{"formula": "monoclinic hafnium zirconium titanium oxide HfZrTi2O8", "sg": "Pm", "case": "(001)-plane biaxial strain: +0.8%", "xc": "PBE+U", "mean electron mass [electron masses]": 1.02}
{"formula": "trigonal Cd6S2Se3Te", "sg": "P31m", "xc": "DFT-LDA", "mean electron mass [electron masses]": 0.06}
{"formula": "monoclinic Na2H8AsPO10", "sg": "Pm", "case": "at 6 GPa", "xc": "DFT (PBEsol)", "mean electron mass [electron masses]": 0.69}
{"formula": "hexagonal MoWSe2Te2", "sg": "P-6m2", "case": "(0001) plane strained biaxially by +1%, remaining dimensions unchanged", "xc": "rev-vdW-DF2", "mean electron mass [electron masses]": 0.46}
{"formula": "CsKCdSe2", "sg": "P-4m2", "xc": "DFT (PBEsol)", "mean electron mass [electron masses]": 0.27}
{"formula": "rhombohedral Al5PAs4", "sg": "R3m", "case": "(0001)-plane biaxial strain: -0.5%", "xc": "vdW-DF-cx", "mean electron mass [electron masses]": 0.32}
{"formula": "wurtzite GaP", "sg": "P63mc", "case": "+0.75% biaxial strain in the (0001) plane", "experimental value": "unstrained GaP (F-43m): electron mass 0.35 m_e (298 K)", "xc": "DFT-LDA", "mean electron mass [electron masses]": 0.17}
{"formula": "Si2N2O", "sg": "Cmc21", "case": "+2% uniaxial strain along [100], other dimensions held", "xc": "BLYP+D3", "mean electron mass [electron masses]": 0.54}
{"formula": "orthorhombic hafnium zirconium tin oxide HfZr2SnO8", "sg": "C222", "xc": "DFT-LDA", "mean electron mass [electron masses]": 0.98}
{"formula": "cubic magnesium hafnium nitride Mg4HfN4", "sg": "P-43m", "xc": "TPSS", "mean electron mass [electron masses]": 0.33}
{"formula": "YAl3O6", "sg": "R3", "case": "+0.8% uniaxial strain along [0001]", "xc": "DFT (r2SCAN)", "mean electron mass [electron masses]": 0.47}
{"formula": "CaTi2SnO6", "sg": "Fm-3m", "xc": "DFT (PBE)", "mean electron mass [electron masses]": 0.60}
{"formula": "orthorhombic gallium aluminum nitride GaAl2N3", "sg": "C222", "xc": "GLLB-SC", "mean electron mass [electron masses]": 0.29}
{"formula": "hexagonal CrSi2", "case": "-1.2% [0001] uniaxial strain", "experimental value": "unstrained CrSi2 (C40, P6222): electron mass 7 m_e (density-of-states, approximate)", "xc": "DFT (PBEsol)", "mean electron mass [electron masses]": 0.81}
{"formula": "tetragonal magnesium zirconium titanium oxide Mg2ZrTiO6", "sg": "P4/mmm", "xc": "DFT (PBEsol)", "mean electron mass [electron masses]": 0.28}
{"formula": "Ge3SnO8", "sg": "Immm", "xc": "DFT (PBE)", "mean electron mass [electron masses]": 0.20}
{"formula": "CaCN2", "sg": "R-3m", "xc": "SCAN", "mean electron mass [electron masses]": 0.59}
{"formula": "MgGeZn2O4", "sg": "P-42m", "xc": "DFT (PBEsol)", "remark": "doubtful", "mean electron mass [electron masses]": 0.50}
{"formula": "cubic TiCaO3", "xc": "GLLB-SC", "mean electron mass [electron masses]": 0.72}
{"formula": "monoclinic lanthanum scandium tantalum oxide LaScTa2O8", "sg": "Cm", "case": "+2% [100] uniaxial strain", "xc": "BLYP", "mean electron mass [electron masses]": 1.55}
{"formula": "trigonal indium gallium nitride InGaN2", "sg": "P3m1", "case": "+1% strain along the [0001] axis, no transverse cell relaxation", "xc": "GLLB-SC", "mean electron mass [electron masses]": 0.09}
{"formula": "triclinic GaScGeSiO7", "sg": "P1", "case": "(001)-plane biaxial strain: -3%", "xc": "DFT (PBEsol)", "mean electron mass [electron masses]": 0.45}
{"formula": "trigonal lanthanum yttrium aluminum oxide La2Y2Al2O9", "sg": "P3m1", "xc": "DFT (r2SCAN)", "mean electron mass [electron masses]": 0.73}
{"formula": "Al2InGaO6", "sg": "R3", "case": "+2% biaxial strain in the (0001) plane, other dimensions held", "xc": "DFT (PBE)", "mean electron mass [electron masses]": 0.27}